Computed values

r2SCAN meta-GGA gives Mg₂Zn₃Ge (R3̄m, No. 166) an abs(CQ) for Zn of 12.9 MHz, a max. NQR freq. (Zn) of 3.82 MHz, a principal EFG component Vzz at the Ge site of 8.03 ×10²¹ V/m², an EFG asymmetry parameter η at the Ge site of 0.00, an abs(CQ) for Ge of 38.0 MHz and a max. NQR freq. (Ge) of 6.34 MHz.
r2SCAN meta-GGA gives Sc2Zn (Cmcm) a number of electrons per f.u. not assigned to any atom of 0.41.
r2SCAN meta-GGA predicts that Y₂IrSi₂ (C2/m, No. 12) has a ρ × λ (worst axis) of 46.7 ×10⁻¹⁶ Ω m² and a charge-current spin polarization Pj of 35 %.
r2SCAN+rVV10 predicts that C₂HAgN₄O₂ (P2₁/c, No. 14) has an in-plane electron effective mass of 9.8 m_e, an electron density-of-states effective mass of 8.5 m_e, a conduction-band effective DOS at room temperature of 6.2e+20 cm^-3, an energy separation to the next conduction band of 0.00 eV, a hole effective mass of 7.1 m_e and a hole eff. mass (in-plane) of 5.1 m_e.
r2SCAN meta-GGA gives Mn3GeC (Pm-3m) a NN Mn–C separation of 2.00 Å and a NN Mn–Ge separation of 2.83 Å.
r2SCAN+U predicts that FeIn₂SbO₇ (Imma, No. 74) has an E_form of -1.74 eV atom⁻¹.
r2SCAN + spin-orbit coupling predicts that C₁₅H₁₄O₇ (P2₁, No. 4) has a magnitude of the valence-band spin splitting of 0.00 meV and a conduction-band spin splitting of 0.00 meV.
r2SCAN + spin-orbit coupling predicts that W₂MnFe₃ (R3̄m, No. 166) has a magnetocrystalline anisotropy coefficient of -14.9 MJ/m³ and a magnetocrystalline anisotropy energy of -1.8 meV per magnetic atom.
r2SCAN+rVV10 predicts that C₃₂H₃₂N₂O₂ (P1̄, No. 2) has a Bader volume averaged over C sites of 9.8 Å^3, a Bader volume averaged over H sites of 6.6 Å^3, a Bader volume averaged over O sites of 14.1 Å^3 and a Bader volume averaged over N sites of 21.2 Å^3.
r2SCAN meta-GGA gives Ag4Zn5Sn (Immm) a ρ × λ (worst axis) of 11.4 ×10⁻¹⁶ Ω m².
r2SCAN+rVV10 predicts that Ca₅Y₃Se₈ (R3̄m, No. 166) has a mean net atomic charge of Ca from Bader analysis of 1.44 e, a mean net atomic charge of Y from Bader analysis of 1.78 e and a mean net atomic charge of Se from Bader analysis of -1.57 e.
r2SCAN meta-GGA gives PdAgZn₅ (Imma, No. 74) an energy width ΔE of the hyperbolic window of 0.00 eV and a mean ε2 over 800–2500 nm (interband only, no Drude term) of 41.
r2SCAN meta-GGA gives HfCo (Immm, No. 71) a mean net atomic charge of Hf from Bader analysis of 1.39 e and a mean net atomic charge of Co from Bader analysis of -1.39 e.
r2SCAN meta-GGA gives BaCoAs₂ (Fmm2, No. 42) a DOS at the Fermi level of 0.40 per eV per atom.
r2SCAN+rVV10 predicts that Al(OH)2I·2H2O (C2/c) has a calculated direct-gap volume deformation potential aV of -1.41 eV and an inverse volume compressibility of 20.4 GPa.
r2SCAN meta-GGA gives La₂Co₅B₄ (C2/m, No. 12) a DOS at the Fermi level of 0.50 per eV per atom.
r2SCAN meta-GGA predicts that ordered Rb₁.₅K₀.₅O₃ (C2/c, No. 15) has a magnetization M of 0.20 μB/atom.
r2SCAN meta-GGA predicts that YCu₂AgP₂ (P3̄m1, No. 164) has an yttrium 4d density of states at the Fermi energy per eV per yttrium atom of 0.14, a copper 3d density of states at the Fermi energy per eV per copper atom of 0.041, a silver 4d density of states at the Fermi energy per eV per silver atom of 0.013 and a phosphorus 3p density of states at the Fermi energy per eV per phosphorus atom of 0.099.
r2SCAN meta-GGA gives TiMo₅Si₂ (P4̄m2, No. 115) a NN Ti–Mo separation of 2.42 Å, a shortest Mo–Mo distance of 2.45 Å and a NN Mo–Si separation of 2.70 Å.
r2SCAN+rVV10 gives Ba₄TeSeI₂ (P2/m, No. 10) a perceptual lightness L* of 22, a CIELAB a* of 4, a CIELAB b* of -17 and a chroma in the CIE L*a*b* colour space of 18.
r2SCAN meta-GGA gives terbium disulfide (TbS₂) (P4/nmm, No. 129) a Bader volume averaged over Tb sites of 15.1 Å^3 and a Bader volume averaged over S sites of 22.3 Å^3.
r2SCAN meta-GGA gives V₆CrAl (Amm2, No. 38) a largest sphere-integrated spin magnetic moment of 0.65 Bohr magnetons.
r2SCAN+U+rVV10 predicts that TlCuMn₂Cl₈ (P3̄, No. 147) has a magnetization M of 0.67 μB/atom.
r2SCAN meta-GGA gives Cu₃Pt₄O₁₂ (Im3̄, No. 204) a total DOS at the Fermi energy calculated with SOC of 0.32 per eV per atom and a cohesive energy with SOC of 4.09 eV atom⁻¹.